Simulation summary

| Crystal | Symmetry | System | Functional | Remark | Result |
|---|---|---|---|---|---|
| LiC | Immm | - | HSE06@PBE | - | calculated band gap 4.57 eV |
| ZrGeSi2O8 | P3m1 | - | PBE0@PBE | - | calculated band gap 6.70 eV |
| ordered CdSe0.5S0.5 | F-43m | - | Stillinger-Weber (force field) | - | cell volume per atom 26.2 Å³ per atom |
| ordered Al0.5In1.5O3 | R3 | (0001) biaxial strain, ε = +1.6% | rev-vdW-DF2 | - | cell volume per atom 12.0 Å³ per atom |
| Au2CuSn | P21/m | - | PBEsol | - | near-Fermi-level density of states (DOS, window half-width ≈ 0.2 eV) 0.283 states/eV per atom |
| Cd2STe | P3m1 | +0.75% biaxial strain in the (0001) plane | Stillinger-Weber (force field) | without LO-TO splitting | top zone-centre optical mode 344 cm⁻¹ |
| NbVN2 | P4/mmm | - | WC | - | calculated band gap 0.00 eV |
| Pd4Au3Ag2Sn3 | P-3m1 | (11-20) biaxial strain, ε = -2.4% | rev-vdW-DF2 | - | near-Fermi-level density of states (DOS, window half-width ≈ 0.4 eV) 0.396 states/eV per atom |